Calculated properties

BiSF in P3m1, trigonal by vdW-DF3-opt2 => minimum optical phonon frequency ω_min at the Γ point (imaginary modes negative) 126.4 cm-1
Ta3W5 in Im-3m, cubic by DFT-PBEsol => minimum optical phonon frequency ω_min at the Γ point (imaginary modes negative) 142.6 cm-1, electron-phonon coupling strength λ 0.192, electron mean free path λ (300 K) 23.53 nm
Cd4Zn3S6Se in R3m, rhombohedral, +1% biaxial strain in the (0001) plane by hybrid DFT (HSE06) => minimum optical phonon frequency ω_min at the Γ point (imaginary modes negative) 26.00 cm-1
MgAl2Se4 in I-4 by r²SCAN+D3(BJ) => minimum optical phonon frequency ω_min at the Γ point (imaginary modes negative) 85.67 cm-1, relative permittivity εr (electronic contribution, averaged over directions) 4.998, n_avg (long-wavelength limit, mean over directions) 2.236, birefringence (ne − no) 0.034
PbTe3 in P4/mmm by DFT-PBEsol => minimum optical phonon frequency ω_min at the Γ point (imaginary modes negative) 32.17 cm-1
La2GaTe in R-3m, rhombohedral by DFT-PBEsol => minimum optical phonon frequency ω_min at the Γ point (imaginary modes negative) 95.14 cm-1, phonon-limited basal-plane resistivity at 300 K 80.34 uOhm cm, ρph(300 K) along c 197.3 uOhm cm, electron-phonon coupling strength λ 0.541, electron mean free path λ (300 K) 2.808 nm
Mg2Si in Fm-3m, -1.5% biaxial strain in the (110) plane by DFT-PBEsol => minimum optical phonon frequency ω_min at the Γ point (imaginary modes negative) 260.2 cm-1
MgVO3 in Cmcm, orthorhombic, +1.6% biaxial strain in the (100) plane, other dimensions held by hybrid DFT (HSE06) => minimum optical phonon frequency ω_min at the Γ point (imaginary modes negative) 115.3 cm-1
BeZn3S4 in P-4m2 by PET-OMAD-S (machine-learned potential) => minimum optical phonon frequency ω_min at the Γ point (imaginary modes negative) 80.16 cm-1
Mg2LuZn4 in I4/mmm, tetragonal by PET-OMAD-S (machine-learned potential) => minimum optical phonon frequency ω_min at the Γ point (imaginary modes negative) 40.21 cm-1
Ga2Se2Te in R-3m, rhombohedral by DFT (LDA) => minimum optical phonon frequency ω_min at the Γ point (imaginary modes negative) -31.61 cm-1
TaPt2 in Immm, orthorhombic, +3.6% shear strain between [100] and [010] by hybrid DFT (HSE06) => minimum optical phonon frequency ω_min at the Γ point (imaginary modes negative) 105.0 cm-1
PbSi7C8 in R3m, rhombohedral by PET-OMat-S+D3(BJ) (machine-learned potential) => minimum optical phonon frequency ω_min at the Γ point (imaginary modes negative) 55.47 cm-1, directionally averaged lattice thermal conductivity κL at 300 K 116.9 W/m-K, κph(300 K) perpendicular to the c axis 161.9 W/m-K, lattice thermal conductivity parallel to c (300 K) 27.00 W/m-K, mean phonon thermal conductivity κph at 300 K, excluding phonon-isotope scattering 128.5 W/m-K
RbLiCdS2 in I-4m2, tetragonal by PET-OMat-S (machine-learned potential) => minimum optical phonon frequency ω_min at the Γ point (imaginary modes negative) 42.82 cm-1
Y2LuAlO6 in R-3, rhombohedral, +2% biaxial strain in the (10-10) plane by DFT (r2SCAN) => minimum optical phonon frequency ω_min at the Γ point (imaginary modes negative) 130.2 cm-1, relative permittivity εr (electronic contribution, averaged over directions) 3.944, n_avg (long-wavelength limit, mean over directions) 1.986
ordered MgS0.5Se0.5 in P-4m2, tetragonal, +1% biaxial strain in the (100) plane by DFT-PBEsol => minimum optical phonon frequency ω_min at the Γ point (imaginary modes negative) 96.61 cm-1, directionally averaged lattice thermal conductivity κL at 300 K 15.58 W/m-K, κph(300 K) perpendicular to the c axis 16.83 W/m-K, lattice thermal conductivity parallel to c (300 K) 13.08 W/m-K, mean phonon thermal conductivity κph at 300 K, excluding phonon-isotope scattering 16.50 W/m-K
V3CuN in Pm-3m, cubic by DFT (LDA) => minimum optical phonon frequency ω_min at the Γ point (imaginary modes negative) 174.4 cm-1
ordered Hf0.5Zr0.5S2 in P2/m, monoclinic by HSE06+D3 => minimum optical phonon frequency ω_min at the Γ point (imaginary modes negative) 14.79 cm-1
La3AuIn2 in P4/mmm, tetragonal by HSE12 => minimum optical phonon frequency ω_min at the Γ point (imaginary modes negative) 49.68 cm-1
Rb2AuAs in Cmcm, orthorhombic by PET-OMAD-S+D3(BJ) (machine-learned potential) => minimum optical phonon frequency ω_min at the Γ point (imaginary modes negative) 49.41 cm-1
MgTiTa in P4/nmm, tetragonal by MACE-MPA-0 (machine-learned potential) => minimum optical phonon frequency ω_min at the Γ point (imaginary modes negative) 84.45 cm-1
AgIn2PSe2 in I-4m2, tetragonal, -1% biaxial strain in the (001) plane by optPBE-vdW => minimum optical phonon frequency ω_min at the Γ point (imaginary modes negative) 25.54 cm-1
stannite Cu2CdSnTe4 by PET-MAD-S 1.6 (machine-learned potential) => minimum optical phonon frequency ω_min at the Γ point (imaginary modes negative) 46.20 cm-1
Sr2GeO4 in I4/mmm, tetragonal, +2% biaxial strain in the (001) plane by DFT-PBEsol => minimum optical phonon frequency ω_min at the Γ point (imaginary modes negative) 118.5 cm-1, relative permittivity εr (electronic contribution, averaged over directions) 4.109, n_avg (long-wavelength limit, mean over directions) 2.027, birefringence (ne − no) -0.015
ordered ZnSe0.8Te0.2 in I-4m2, tetragonal, -2% biaxial strain in the (100) plane by hybrid DFT (HSE06) => minimum optical phonon frequency ω_min at the Γ point (imaginary modes negative) 47.41 cm-1
Pt4Ni6LiAu in I4/mmm, tetragonal, on the lattice of Pt4Pd6LiAu by DFT-PBEsol => minimum optical phonon frequency ω_min at the Γ point (imaginary modes negative) 46.01 cm-1
Be2AgGaSe4 in I-42m, tetragonal by MACE-MPA-0+D3(BJ) (machine-learned potential) => minimum optical phonon frequency ω_min at the Γ point (imaginary modes negative) 58.55 cm-1
Cu7Si in Fm-3m, cubic by vdW-DF-cx => minimum optical phonon frequency ω_min at the Γ point (imaginary modes negative) 89.84 cm-1
La4PdAg3 in P4/mmm by DFT-PBEsol => minimum optical phonon frequency ω_min at the Γ point (imaginary modes negative) 27.45 cm-1
HfGeSe4 in I41/a, tetragonal by DFT (r2SCAN) => minimum optical phonon frequency ω_min at the Γ point (imaginary modes negative) 56.00 cm-1
Sr2PtH4 in I4/mmm, tetragonal by r²SCAN+D3(BJ) => minimum optical phonon frequency ω_min at the Γ point (imaginary modes negative) 87.68 cm-1, relative permittivity εr (electronic contribution, averaged over directions) 7.913, n_avg (long-wavelength limit, mean over directions) 2.813
Na2GeTeO6 in R-3, rhombohedral by MACE-MPA-0 (machine-learned potential) => minimum optical phonon frequency ω_min at the Γ point (imaginary modes negative) 23.29 cm-1